Compound	Space group	System	Method	Result
Li12Ca2La2Te3	P4/nmm	wavelength: 800, thickness: 10	DFT-PBEsol	redness a* 5; yellowness b* 56; chroma C* 56; share of sunlight that a flat surface absorbs 32 %; transmittance of daylight through a film 10 nm thick 81 %; width of the hyperbolic range of photon energy 0.00 eV
Cs₆InO₃	C2/m, monoclinic	wavelength: 555, thickness: 200	r2SCAN+rVV10	redness a* 22; yellowness b* 18; chroma C* 29; share of sunlight that a flat surface absorbs 67 %; transmittance of daylight through a film 200 nm thick 33 %; width of the hyperbolic range of photon energy 0.00 eV
Hg2TeF5	C2	wavelength: 326, thickness: 10	DFT-r2SCAN	redness a* 40; yellowness b* 21; chroma C* 45; share of sunlight that a flat surface absorbs 59 %; transmittance of daylight through a film 10 nm thick 97 %; width of the hyperbolic range of photon energy 1.74 eV
Sr₃Ag₈TiNb₃O₁₃	C2, monoclinic	wavelength: 633, thickness: 10	r2SCAN+rVV10	redness a* 21; yellowness b* 28; chroma C* 35; share of sunlight that a flat surface absorbs 53 %; transmittance of daylight through a film 10 nm thick 57 %; width of the hyperbolic range of photon energy 1.15 eV
Sc₁₇Ti₁₈N₃₆	I-4m2, tetragonal	wavelength: 633, thickness: 10	DFT-r2SCAN	redness a* -9; yellowness b* -8; chroma C* 12; share of sunlight that a flat surface absorbs 50 %; transmittance of daylight through a film 10 nm thick 69 %; width of the hyperbolic range of photon energy 0.00 eV
Ca6Ti3Ta5N14	P2/m	wavelength: 555, thickness: 200	DFT-r2SCAN	redness a* -3; yellowness b* -13; chroma C* 13; share of sunlight that a flat surface absorbs 50 %; transmittance of daylight through a film 200 nm thick 2 %; width of the hyperbolic range of photon energy 0.00 eV
Ba₄Ir₆O₁₉	I23, cubic	wavelength: 633, thickness: 10	DFT-r2SCAN	redness a* 47; yellowness b* 0.0; chroma C* 47; share of sunlight that a flat surface absorbs 60 %; transmittance of daylight through a film 10 nm thick 88 %; mean absorption of a small sphere in water from 400 to 700 nm 21.3 μm² per μm³
Li₁₆Cu₃₂GaGe₃Si₁₂	Im-3m, cubic	wavelength: 633, thickness: 10	DFT-PBEsol	redness a* 9; yellowness b* -23; chroma C* 25; share of sunlight that a flat surface absorbs 30 %; transmittance of daylight through a film 10 nm thick 58 %; width of the hyperbolic range of photon energy 0.00 eV
Bi₂Hg₄TaF₁₂	P1, triclinic	wavelength: 633, thickness: 10	r2SCAN+rVV10	redness a* 0.00; yellowness b* 15; chroma C* 15; share of sunlight that a flat surface absorbs 54 %; transmittance of daylight through a film 10 nm thick 82 %; width of the hyperbolic range of photon energy 2.25 eV
La8Mg2P3S6	R-3m	wavelength: 555, thickness: 200	DFT-PBEsol	redness a* -4; yellowness b* -11; chroma C* 12; share of sunlight that a flat surface absorbs 51 %; transmittance of daylight through a film 200 nm thick 2 %; width of the hyperbolic range of photon energy 0.00 eV
Nb₃VO₈	P-4m2, tetragonal	wavelength: 633, thickness: 10	DFT-r2SCAN	redness a* 30; yellowness b* 26; chroma C* 40; share of sunlight that a flat surface absorbs 66 %; transmittance of daylight through a film 10 nm thick 82 %; width of the hyperbolic range of photon energy 0.13 eV
Rb₂₀Ge₅O₄	I222, orthorhombic	wavelength: 633, thickness: 10	DFT-PBEsol	redness a* 11; yellowness b* 4; chroma C* 11; share of sunlight that a flat surface absorbs 63 %; transmittance of daylight through a film 10 nm thick 83 %; width of the hyperbolic range of photon energy 0.00 eV